Calculated properties

Compound & System & Theory & Remark & C 1s binding energy (referenced to the vacuum level of the adsorbate-free surface, calibrated to one measured line) [eV] \\
\hline
SiO2(101) (α-cristobalite, single SiOH: 4.9 nm⁻²) & C atom (in C4H10Al; bonded to 3 H and C; 1.5 Å above the adsorbate-free surface's top heavy atom) of the adsorbed product of the step O-H* + AlEt3 → O-AlEt2* + C2H6, adsorbate coverage of 0.61 per nm² & PBEsol ΔSCF on r2SCAN+rVV10 geometries & its lab check passed, but had no case like this; the product may have lower forms & 289.46 \\